First-principles data

CrRu2Ir6 (#12), (001) plane strained biaxially by +0.8% | LDA | near-Fermi-level density of states (DOS, window half-width ≈ 0.2 eV): 0.934 states/eV per atom
Mg2HfZrIr2Ga2 (#115) | r2SCAN | near-Fermi-level density of states (DOS, window half-width ≈ 0.2 eV): 0.388 states/eV per atom
rhombohedral Bi (R-3m), +1% biaxial strain in the (10-10) plane | TASK | near-Fermi-level density of states (DOS, window half-width ≈ 0.2 eV): 0.038 states/eV per atom
PtMg7 (#225) | optB88-vdW | near-Fermi-level density of states (DOS, window half-width ≈ 0.2 eV): 0.369 states/eV per atom
Ti6In2N (#164) | SOGGA | near-Fermi-level density of states (DOS, window half-width ≈ 0.2 eV): 1.201 states/eV per atom
NiRhCu3 (#44) | PBEsol | near-Fermi-level density of states (DOS, window half-width ≈ 0.2 eV): 0.998 states/eV per atom
WSnPtS6 (#156) | HSE06 | near-Fermi-level density of states (DOS, window half-width ≈ 0.2 eV): 0.107 states/eV per atom
SrAg4Sb4 (#87) | r2SCAN | near-Fermi-level density of states (DOS, window half-width ≈ 0.2 eV): 0.251 states/eV per atom
TaW3C2N2 (#8), -0.8% [001] uniaxial strain | r2SCAN | near-Fermi-level density of states (DOS, window half-width ≈ 0.2 eV): 0.205 states/eV per atom | strain energy per atom: 1.381 meV atom⁻¹ | uniaxial stress (tension positive): -5.289 GPa
CsCl-type PuTe | r2SCAN | near-Fermi-level density of states (DOS, window half-width ≈ 0.2 eV): 0.897 states/eV per atom | average electron speed at the Fermi level: 2.058 10⁵ m/s | spin polarisation in the vicinity of the Fermi level: 99.61 % | highest spin magnetic moment among all atomic sites: 5.619 μB
Ti5Fe (#65) | LDA | near-Fermi-level density of states (DOS, window half-width ≈ 0.2 eV): 1.231 states/eV per atom
SbP (#12), P = 2 GPa | rSCAN | near-Fermi-level density of states (DOS, window half-width ≈ 0.2 eV): 0.207 states/eV per atom | average electron speed at the Fermi level: 10.58 10⁵ m/s
LaIrAs (#109) | BLYP (remark: doubtful: the average over energy may be far from the value at the Fermi level itself, and can even change the other way) | near-Fermi-level density of states (DOS, window half-width ≈ 0.2 eV): 0.576 states/eV per atom
CdAl2HfO6 (#187), lattice parameters set to CdGa2HfO6 values | mBEEF | near-Fermi-level density of states (DOS, window half-width ≈ 0.2 eV): 0.086 states/eV per atom
Re5Ni (#123), lattice parameters set to Mn5Ni values | PBEsol | near-Fermi-level density of states (DOS, window half-width ≈ 0.2 eV): 0.675 states/eV per atom
TiS (P-6m2), +2.4% biaxial strain in the (11-20) plane, other dimensions held | LDA | near-Fermi-level density of states (DOS, window half-width ≈ 0.2 eV): 0.220 states/eV per atom | average electron speed at the Fermi level: 1.961 10⁵ m/s